Simulation summary

LAK + Boltzmann transport with a constant relaxation time run on ZrNiGa (space group P-62m, no. 189), r²SCAN geometry (remark: the same calculation in r2SCAN missed its lab check on Hall coefficients for a constant mean free path; so anisotropic that a polycrystal's value can lie far from the mean; numerically unsure, as it hardly conducts in one direction) finished: ordinary R_H at 295 K (H ∥ a, low-field limit, negative if electron-like) = -0.713 ×10⁻¹⁰ m³/C, ordinary weak-field Hall coefficient at 295 K with the field along the c axis (negative for electron-like carriers) = 19.0 ×10⁻¹⁰ m³/C, ordinary R_H at 295 K (low-field limit, directional average, negative if electron-like) = 5.87 ×10⁻¹⁰ m³/C